Relaxed structures from a DFT study of Ti2AlN (P63/mmc); MAX-phase structure, in shear on (0001) along [1-100]

They can include metastable forms, forms that only their symmetry keeps from distorting, and reference structures, such as a clean host or a free molecule. Many lattices were held, and may come from another functional.

The crystal (Ti2AlN), relaxed in r2SCAN with its shear strain held at 1.4% and its other strains free:
{"group": "C2/m", "cell": {"a": 5.154, "b": 2.976, "c": 13.621, "beta": 90.8}, "sites": [["Al", "4i", 0.1669, 0.5, 0.25], ["N", "2a", 0, 0, 0], ["N", "2c", 0, 0, 0.5], ["Ti", "4i", 0.1655, 0.5, 0.9144], ["Ti", "4i", 0.1678, 0.5, 0.5856]]}

The crystal (Ti2AlN), relaxed in r2SCAN with its shear strain held at 3.5% and its other strains free:
{"group": "C2/m", "cell": {"a": 5.152, "b": 2.976, "c": 13.644, "beta": 92.0}, "sites": [["Al", "4i", 0.1684, 0.5, 0.25], ["N", "2a", 0, 0, 0], ["N", "2c", 0, 0, 0.5], ["Ti", "4i", 0.1635, 0.5, 0.9145], ["Ti", "4i", 0.1697, 0.5, 0.5855]]}

The crystal (Ti2AlN), relaxed in r2SCAN with its shear strain held at 7% and its other strains free:
{"group": "C2/m", "cell": {"a": 5.143, "b": 2.978, "c": 13.725, "beta": 93.98}, "sites": [["Al", "4i", 0.1742, 0.5, 0.2498], ["N", "2a", 0, 0, 0], ["N", "2c", 0, 0, 0.5], ["Ti", "4i", 0.1597, 0.5, 0.9147], ["Ti", "4i", 0.1729, 0.5, 0.5853]]}

The crystal (Ti2AlN), relaxed in r2SCAN with its shear strain held at 10.5% and its other strains free:
{"group": "C2/m", "cell": {"a": 5.133, "b": 2.979, "c": 13.848, "beta": 95.93}, "sites": [["Al", "4i", 0.1863, 0.5, 0.7494], ["N", "2a", 0, 0, 0], ["N", "2c", 0, 0, 0.5], ["Ti", "4i", 0.1546, 0.5, 0.4151], ["Ti", "4i", 0.1776, 0.5, 0.0849]]}

The crystal (Ti2AlN), relaxed in r2SCAN with its shear strain held at 14% and its other strains free:
{"group": "C2/m", "cell": {"a": 5.117, "b": 2.984, "c": 13.99, "beta": 97.83}, "sites": [["Al", "4i", 0.2154, 0.5, 0.2483], ["N", "2a", 0, 0, 0], ["N", "2c", 0, 0, 0.5], ["Ti", "4i", 0.1469, 0.5, 0.9156], ["Ti", "4i", 0.1868, 0.5, 0.5843]]}

The crystal (Ti2AlN), relaxed in r2SCAN with its shear strain held at 12.25% and its other strains free:
{"group": "C2/m", "cell": {"a": 5.125, "b": 2.981, "c": 13.918, "beta": 96.88}, "sites": [["Al", "4i", 0.1973, 0.5, 0.749], ["N", "2a", 0, 0, 0], ["N", "2c", 0, 0, 0.5], ["Ti", "4i", 0.1514, 0.5, 0.4153], ["Ti", "4i", 0.1817, 0.5, 0.0846]]}

The crystal (Ti2AlN), relaxed in r2SCAN with its shear strain held at 13.56% and its other strains free:
{"group": "C2/m", "cell": {"a": 5.119, "b": 2.983, "c": 13.973, "beta": 97.59}, "sites": [["Al", "4i", 0.2096, 0.5, 0.2485], ["N", "2a", 0, 0, 0], ["N", "2c", 0, 0, 0.5], ["Ti", "4i", 0.1483, 0.5, 0.9155], ["Ti", "4i", 0.1851, 0.5, 0.5844]]}

The crystal (Ti2AlN), relaxed in r2SCAN with its shear strain held at 13.13% and its other strains free:
{"group": "C2/m", "cell": {"a": 5.121, "b": 2.982, "c": 13.955, "beta": 97.36}, "sites": [["Al", "4i", 0.2055, 0.5, 0.2487], ["N", "2a", 0, 0, 0], ["N", "2c", 0, 0, 0.5], ["Ti", "4i", 0.1493, 0.5, 0.9154], ["Ti", "4i", 0.184, 0.5, 0.5845]]}

The crystal (Ti2AlN), relaxed in r2SCAN with its shear strain held at 12.72% and its other strains free:
{"group": "C2/m", "cell": {"a": 5.123, "b": 2.982, "c": 13.938, "beta": 97.14}, "sites": [["Al", "4i", 0.2016, 0.5, 0.2488], ["N", "2a", 0, 0, 0], ["N", "2c", 0, 0, 0.5], ["Ti", "4i", 0.1502, 0.5, 0.9153], ["Ti", "4i", 0.1829, 0.5, 0.5846]]}

The crystal (Ti2AlN), relaxed in PBEsol with its shear strain held at 1.4% and its other strains free:
{"group": "C2/m", "cell": {"a": 5.134, "b": 2.964, "c": 13.546, "beta": 90.8}, "sites": [["Al", "4i", 0.167, 0.5, 0.25], ["N", "2a", 0, 0, 0], ["N", "2c", 0, 0, 0.5], ["Ti", "4i", 0.1653, 0.5, 0.9151], ["Ti", "4i", 0.168, 0.5, 0.5849]]}

The crystal (Ti2AlN), relaxed in PBEsol with its shear strain held at 3.5% and its other strains free:
{"group": "C2/m", "cell": {"a": 5.132, "b": 2.965, "c": 13.57, "beta": 92.0}, "sites": [["Al", "4i", 0.1687, 0.5, 0.25], ["N", "2a", 0, 0, 0], ["N", "2c", 0, 0, 0.5], ["Ti", "4i", 0.1631, 0.5, 0.9152], ["Ti", "4i", 0.17, 0.5, 0.5848]]}

The crystal (Ti2AlN), relaxed in PBEsol with its shear strain held at 7% and its other strains free:
{"group": "C2/m", "cell": {"a": 5.123, "b": 2.965, "c": 13.651, "beta": 93.98}, "sites": [["Al", "4i", 0.1741, 0.5, 0.2499], ["N", "2a", 0, 0, 0], ["N", "2c", 0, 0, 0.5], ["Ti", "4i", 0.1592, 0.5, 0.9154], ["Ti", "4i", 0.1734, 0.5, 0.5847]]}

The crystal (Ti2AlN), relaxed in PBEsol with its shear strain held at 10.5% and its other strains free:
{"group": "C2/m", "cell": {"a": 5.111, "b": 2.968, "c": 13.775, "beta": 95.92}, "sites": [["Al", "4i", 0.1879, 0.5, 0.2493], ["N", "2a", 0, 0, 0], ["N", "2c", 0, 0, 0.5], ["Ti", "4i", 0.1536, 0.5, 0.9158], ["Ti", "4i", 0.1786, 0.5, 0.5842]]}

The crystal (Ti2AlN), relaxed in PBEsol with its shear strain held at 14% and its other strains free:
{"group": "C2/m", "cell": {"a": 5.093, "b": 2.972, "c": 13.914, "beta": 97.83}, "sites": [["Al", "4i", 0.2212, 0.5, 0.7483], ["N", "2a", 0, 0, 0], ["N", "2c", 0, 0, 0.5], ["Ti", "4i", 0.1454, 0.5, 0.4162], ["Ti", "4i", 0.1881, 0.5, 0.0837]]}

The crystal (Ti2AlN), relaxed in PBEsol with its shear strain held at 8.75% and its other strains free:
{"group": "C2/m", "cell": {"a": 5.118, "b": 2.966, "c": 13.707, "beta": 94.96}, "sites": [["Al", "4i", 0.1804, 0.5, 0.2496], ["N", "2a", 0, 0, 0], ["N", "2c", 0, 0, 0.5], ["Ti", "4i", 0.1565, 0.5, 0.9155], ["Ti", "4i", 0.176, 0.5, 0.5845]]}

The crystal (Ti2AlN), relaxed in PBEsol with its shear strain held at 13.13% and its other strains free:
{"group": "C2/m", "cell": {"a": 5.098, "b": 2.971, "c": 13.882, "beta": 97.36}, "sites": [["Al", "4i", 0.2081, 0.5, 0.2486], ["N", "2a", 0, 0, 0], ["N", "2c", 0, 0, 0.5], ["Ti", "4i", 0.148, 0.5, 0.9161], ["Ti", "4i", 0.1849, 0.5, 0.5838]]}

The crystal (Ti2AlN), relaxed in PBEsol with its shear strain held at 12.25% and its other strains free:
{"group": "C2/m", "cell": {"a": 5.102, "b": 2.97, "c": 13.844, "beta": 96.88}, "sites": [["Al", "4i", 0.2003, 0.5, 0.2489], ["N", "2a", 0, 0, 0], ["N", "2c", 0, 0, 0.5], ["Ti", "4i", 0.1501, 0.5, 0.916], ["Ti", "4i", 0.1826, 0.5, 0.584]]}

The crystal (Ti2AlN), relaxed in RPBE with its shear strain held at 1.4% and its other strains free:
{"group": "C2/m", "cell": {"a": 5.217, "b": 3.012, "c": 13.74, "beta": 90.8}, "sites": [["Al", "4i", 0.1669, 0.5, 0.75], ["N", "2a", 0, 0, 0], ["N", "2c", 0, 0, 0.5], ["Ti", "4i", 0.1655, 0.5, 0.4148], ["Ti", "4i", 0.1678, 0.5, 0.0852]]}

The crystal (Ti2AlN), relaxed in RPBE with its shear strain held at 3.5% and its other strains free:
{"group": "C2/m", "cell": {"a": 5.215, "b": 3.012, "c": 13.765, "beta": 92.0}, "sites": [["Al", "4i", 0.1684, 0.5, 0.75], ["N", "2a", 0, 0, 0], ["N", "2c", 0, 0, 0.5], ["Ti", "4i", 0.1635, 0.5, 0.4149], ["Ti", "4i", 0.1696, 0.5, 0.0851]]}

The crystal (Ti2AlN), relaxed in RPBE with its shear strain held at 7% and its other strains free:
{"group": "C2/m", "cell": {"a": 5.207, "b": 3.013, "c": 13.847, "beta": 93.98}, "sites": [["Al", "4i", 0.1742, 0.5, 0.2498], ["N", "2a", 0, 0, 0], ["N", "2c", 0, 0, 0.5], ["Ti", "4i", 0.1597, 0.5, 0.9151], ["Ti", "4i", 0.1729, 0.5, 0.5849]]}

The crystal (Ti2AlN), relaxed in RPBE with its shear strain held at 10.5% and its other strains free:
{"group": "C2/m", "cell": {"a": 5.197, "b": 3.014, "c": 13.971, "beta": 95.92}, "sites": [["Al", "4i", 0.1864, 0.5, 0.7494], ["N", "2a", 0, 0, 0], ["N", "2c", 0, 0, 0.5], ["Ti", "4i", 0.1545, 0.5, 0.4155], ["Ti", "4i", 0.1777, 0.5, 0.0845]]}

The crystal (Ti2AlN), relaxed in RPBE with its shear strain held at 14% and its other strains free:
{"group": "C2/m", "cell": {"a": 5.181, "b": 3.019, "c": 14.115, "beta": 97.83}, "sites": [["Al", "4i", 0.2159, 0.5, 0.2482], ["N", "2a", 0, 0, 0], ["N", "2c", 0, 0, 0.5], ["Ti", "4i", 0.147, 0.5, 0.916], ["Ti", "4i", 0.1867, 0.5, 0.584]]}

The crystal (Ti2AlN), relaxed in RPBE with its shear strain held at 17.5% and its other strains free:
{"group": "C2/m", "cell": {"a": 5.163, "b": 3.021, "c": 14.222, "beta": 99.73}, "sites": [["Al", "4i", 0.1882, 0, 0.7516], ["N", "2a", 0, 0, 0], ["N", "2c", 0, 0, 0.5], ["Ti", "4i", 0.1285, 0.5, 0.9165], ["Ti", "4i", 0.2085, 0.5, 0.584]]}

The crystal (Ti2AlN), relaxed in RPBE with its shear strain held at 8.75% and its other strains free:
{"group": "C2/m", "cell": {"a": 5.203, "b": 3.014, "c": 13.903, "beta": 94.96}, "sites": [["Al", "4i", 0.1795, 0.5, 0.2496], ["N", "2a", 0, 0, 0], ["N", "2c", 0, 0, 0.5], ["Ti", "4i", 0.1573, 0.5, 0.9153], ["Ti", "4i", 0.1752, 0.5, 0.5847]]}

The crystal (Ti2AlN), relaxed in RPBE with its shear strain held at 12.22% and its other strains free:
{"group": "C2/m", "cell": {"a": 5.19, "b": 3.016, "c": 14.043, "beta": 96.86}, "sites": [["Al", "4i", 0.1978, 0.5, 0.2489], ["N", "2a", 0, 0, 0], ["N", "2c", 0, 0, 0.5], ["Ti", "4i", 0.1512, 0.5, 0.9157], ["Ti", "4i", 0.1815, 0.5, 0.5842]]}

The crystal (Ti2AlN), relaxed in RPBE with its shear strain held at 13.11% and its other strains free:
{"group": "C2/m", "cell": {"a": 5.187, "b": 3.017, "c": 14.082, "beta": 97.35}, "sites": [["Al", "4i", 0.2044, 0.5, 0.2486], ["N", "2a", 0, 0, 0], ["N", "2c", 0, 0, 0.5], ["Ti", "4i", 0.1495, 0.5, 0.9158], ["Ti", "4i", 0.1838, 0.5, 0.5841]]}

The crystal (Ti2AlN), relaxed in RPBE with its shear strain held at 13.56% and its other strains free:
{"group": "C2/m", "cell": {"a": 5.184, "b": 3.018, "c": 14.098, "beta": 97.59}, "sites": [["Al", "4i", 0.2101, 0.5, 0.2485], ["N", "2a", 0, 0, 0], ["N", "2c", 0, 0, 0.5], ["Ti", "4i", 0.1483, 0.5, 0.9159], ["Ti", "4i", 0.1851, 0.5, 0.584]]}

The crystal (Ti2AlN), relaxed in RPBE with its shear strain held at 12.7% and its other strains free:
{"group": "C2/m", "cell": {"a": 5.188, "b": 3.017, "c": 14.063, "beta": 97.13}, "sites": [["Al", "4i", 0.2015, 0.5, 0.2488], ["N", "2a", 0, 0, 0], ["N", "2c", 0, 0, 0.5], ["Ti", "4i", 0.1503, 0.5, 0.9158], ["Ti", "4i", 0.1827, 0.5, 0.5842]]}
